Calculated properties

Q: What does DFT (r2SCAN) give for Ta substituting for Ti (next to 2 Al and 10 Ti) in Ti8Al (I4/mmm) (1 in 24)?
A: The substitution energy is 0.14 eV.

Task: estimate the r2SCAN+SOC result for Mg4La5Al(110) surface (P4/mmm) (film 10.9 angstroms in thickness) (remark: doubtful: it includes the strain energy of another functional's geometry).
Answer: γ_surf 0.82 J/m^2